Calculated properties

r²SCAN run on Sr2AgCu3As4 in No. 115, neutral arsenic vacancy (VAs) (site 2 of 3), 30-atom host supercell, chemical potentials taken from the elemental phases finished: formation energy = 0.6 eV
r²SCAN run on Ca3AsP2 in No. 189, neutral antisite calcium on the arsenic sublattice (CaAs), 36-atom host supercell, chemical potentials taken from the elemental phases (remark: doubtful) finished: formation energy = 4.5 eV
GGA-PBEsol run on Ru2Cu3Al10 in No. 2, neutral aluminum vacancy (VAl) (site 1 of 5), 30-atom host supercell, chemical potentials taken from the elemental phases finished: formation energy = 2.6 eV
GGA-PBEsol run on Ga5Al3N4P4 in No. 6, neutral phosphorus vacancy (VP) (site 4 of 4), 32-atom host supercell, chemical potentials taken from the elemental phases finished: formation energy = 1.5 eV